With r2SCAN+rVV10, we obtain for a film of 1T-PtTe2(0001) on cubic ZrO2(111) (remark: this method failed a lab check: work of separation) a work of separation W_sep of 0.331 J/m^2.
Calculations on Pmc21 AlGaN2(010) [wurtzite (10-10)] on P3121 Se(10-10) with r2SCAN+rVV10 yield a work of separation W_sep of 0.624 J/m^2, a smallest cross-interface atomic separation of 1.89 Å and an interfacial dipole shift of -0.374 eV.
With r2SCAN+rVV10, we obtain for a film of orthorhombic Ca2SnO4(010) on zircon-type ZrSiO4(100) a work of separation W_sep of 2.49 J/m^2, a smallest cross-interface atomic separation of 2.10 Å and an interfacial dipole shift of -2.53 eV.
With r2SCAN+rVV10, we obtain for Rh(001) on HfSiO4(100) (zircon structure) (remark: this method failed a lab check: a work of adhesion's change between two substrates) a work of separation W_sep of 1.24 J/m^2, a work of adhesion (capped at twice the metal surface energy) of 1.24 J/m^2 and a θc of 127 °.